Calculations on orthorhombic ordered Hf0.25Ti0.75Si2 (Amm2) with PET-MAD-S 1.6 (machine-learned potential) yield a bulk modulus B0 of 132 GPa.
With PET-OMAD-S (machine-learned potential), we obtain for rhombohedral PtCuAl4 (R-3m) a bulk modulus B0 of 107 GPa.
With DFT (PBEsol), we obtain for trigonal In3P2Sb (P3m1) a bulk modulus B0 of 56 GPa.
With MACE-MPA-0+D3(BJ) (machine-learned potential), we obtain for rhombohedral SnZnTe2 (R3m) a bulk modulus B0 of 28 GPa.
Calculations on orthorhombic Rh2CdPb2Ge (Fmm2) with SevenNet-0 (machine-learned potential) yield a bulk modulus B0 of 79 GPa.
With SevenNet-0 (machine-learned potential), we obtain for orthorhombic CoCuGeSi (Pmn21) a bulk modulus B0 of 147 GPa.
With DFT (PBE), we obtain for Ti3Pt3Ge2Si (I-4m2) a bulk modulus B0 of 156 GPa.
Calculations on trigonal GaAlAsSb (P3m1) with DFT (LDA) yield a bulk modulus B0 of 65 GPa.